{"compound": "MnMgGe", "space_group": "P4/nmm, tetragonal", "system": "(001) surface plane, 19.3 Å thick film", "method": "PBEsol", "E_vac − E_F [eV]": 3.57}
{"compound": "Ag3CuSn2", "space_group": "Immm", "system": "(010) surface, 8.4 Å film", "method": "r2SCAN", "E_vac − E_F [eV]": 4.39}
{"compound": "CoI2", "space_group": "P-3m1", "system": "sheet, 2 layers", "method": "rev-vdW-DF2", "E_vac − E_F [eV]": 4.79}
{"compound": "orthorhombic platinum silicide", "space_group": "Pnma, orthorhombic", "system": "(010) surface plane, 3.6 Å thick film", "method": "LDA", "E_vac − E_F [eV]": 5.17, "experiment": "PtSi (Pnma): work function 5.4 eV (approximate mid-value of reported values)"}
{"compound": "FeCo", "space_group": "P21/m, monoclinic", "system": "(010) surface plane, 16.0 Å thick film", "method": "PBEsol", "E_vac − E_F [eV]": 4.67}
{"compound": "CuSe2", "space_group": "Pnnm", "system": "(100) surface, 12.4 Å film", "method": "PBE+D3(BJ)", "E_vac − E_F [eV]": 4.97}
{"compound": "AuLa", "space_group": "Cmcm, orthorhombic", "system": "(010) surface plane, 22.7 Å thick film", "method": "r2SCAN", "E_vac − E_F [eV]": 2.74}
{"compound": "Cr3Se4", "space_group": "C2/m, monoclinic", "system": "(001) surface plane, 11.2 Å thick film", "method": "r2SCAN", "E_vac − E_F [eV]": 4.99}
{"compound": "Ni2ScLuSb2", "space_group": "R3m, rhombohedral", "system": "(11-20) surface plane, 6.5 Å thick film", "method": "r2SCAN", "E_vac − E_F [eV]": 3.88}
{"compound": "scandium diboride", "system": "(11-20) thin film, around 11 angstroms thick, outermost scandium swapped out for hafnium", "method": "r2SCAN", "E_vac − E_F [eV]": 4.13}
{"compound": "MoHfN2", "space_group": "P-6m2, hexagonal", "system": "(11-20) surface plane, 8.8 Å thick film", "method": "PBE", "E_vac − E_F [eV]": 3.61}
{"compound": "L11 CuPt", "system": "(10-10) surface plane, 6.2 Å thick film", "method": "BLYP", "E_vac − E_F [eV]": 4.85}
{"compound": "LiCd", "space_group": "Fd-3m", "system": "(001) surface, 11.3 Å film", "method": "BLYP", "E_vac − E_F [eV]": 3.05}
{"compound": "CuS2", "space_group": "Pa-3", "system": "(001) surface, 5.7 Å film", "method": "r2SCAN", "E_vac − E_F [eV]": 5.44}
{"compound": "Ni2GeSi", "space_group": "P21, monoclinic", "system": "(001) surface plane, 4.6 Å thick film", "method": "LDA", "E_vac − E_F [eV]": 4.85}
{"compound": "SnMgSb2", "space_group": "R3m, rhombohedral", "system": "(11-20) surface plane, 6.9 Å thick film", "method": "PBEsol", "E_vac − E_F [eV]": 4.82}
{"compound": "Zn2EuPAs", "space_group": "P3m1, trigonal", "system": "(11-20) surface plane, 6.1 Å thick film", "method": "r2SCAN", "E_vac − E_F [eV]": 3.41}
{"compound": "BiSbSe3", "system": "Zn_Bi defect in a sheet, sublattice concentration 1/7", "method": "PBE", "remark": "doubtful", "E_vac − E_F [eV]": 5.47}
{"compound": "NiSi", "system": "(001) film, about 8 Å thick, with Ge for the outermost Si", "method": "PBE", "E_vac − E_F [eV]": 4.51}
{"compound": "AuCuSn2", "space_group": "P-3m1", "system": "(10-10) surface, 3.7 Å film", "method": "PBEsol", "E_vac − E_F [eV]": 4.39}
{"compound": "Co", "space_group": "Fm-3m", "system": "(111) surface, 4.1 Å film", "method": "PBE", "E_vac − E_F [eV]": 4.97, "experiment": "Co (fcc, Fm-3m): work function 5 eV"}
{"compound": "orthorhombic dicobalt phosphide", "system": "(001) surface plane, 13.1 Å thick film", "method": "PBE", "E_vac − E_F [eV]": 4.86}
{"compound": "β-tungsten diphosphide", "system": "(010) surface plane, 22.3 Å thick film", "method": "PBEsol", "E_vac − E_F [eV]": 4.95}
{"compound": "NiCo2Si6", "space_group": "I4/mmm, tetragonal", "system": "(100) surface plane, 5.6 Å thick film", "method": "r2SCAN", "remark": "doubtful: the cells may differ in a second way, such as a distortion that only some of them made, so their differences needn't come from the stated change", "E_vac − E_F [eV]": 4.88}
{"compound": "PtIrGe2", "space_group": "Pmc21, orthorhombic", "system": "(010) surface plane, 18.8 Å thick film", "method": "PBEsol", "E_vac − E_F [eV]": 4.91}
{"compound": "PtSeTe", "space_group": "P3m1", "system": "(11-20) surface, 7.9 Å film", "method": "PBE", "E_vac − E_F [eV]": 4.93}
{"compound": "nickel monoboride", "space_group": "Cmcm, orthorhombic", "system": "(001) surface plane, 8.9 Å thick film", "method": "PBEsol", "E_vac − E_F [eV]": 5.30}
{"compound": "Al3Ga", "space_group": "P21/m, monoclinic", "system": "(100) surface plane, 19.9 Å thick film", "method": "r2SCAN", "E_vac − E_F [eV]": 4.34}
{"compound": "Au2Mn", "space_group": "I4/mmm, tetragonal", "system": "(001) surface plane, 4.3 Å thick film", "method": "LDA", "E_vac − E_F [eV]": 4.83}
{"compound": "Al7Co", "space_group": "C2/m, monoclinic", "system": "(010) surface plane, 7.1 Å thick film", "method": "PW91", "E_vac − E_F [eV]": 3.89}
{"compound": "WMoC", "space_group": "P21212", "system": "(010) surface, 5.2 Å film", "method": "vdW-DF-cx", "E_vac − E_F [eV]": 3.53}
{"compound": "ZnMgO2", "system": "(001) thin film, around 11 angstroms thick, outermost zinc swapped out for manganese", "method": "PBE", "E_vac − E_F [eV]": 1.78}